DFT results

At the r2SCAN level, the S_{Si}-Cl_{i} associate in Si (elemental silicon) (charge 0, Cs symmetry, atom: the defect's Cl, with 1 Si as neighbours) shows an ωE (stiffest axis, all other atoms clamped) of 349 cm^-1, a ν̃_E (intermediate-stiffness axis, all other atoms fixed) of 141 cm^-1 and a lowest vibrational wavenumber from the single-atom partial Hessian (all other atoms frozen) of 82 cm^-1.

At the r2SCAN level, the Hf_{La}-O_{i} associate in A-lanthanum(III) oxide (charge -1, C3 but nearly C3v symmetry, atom: the defect's O, with 1 Hf, 7 O and 3 La as neighbours) (remark: the structure may be metastable in r2SCAN) shows an ωE (stiffest axis, all other atoms clamped) of 669 cm^-1, a ν̃_E (intermediate-stiffness axis, all other atoms fixed) of 294 cm^-1 and a lowest vibrational wavenumber from the single-atom partial Hessian (all other atoms frozen) of 293 cm^-1.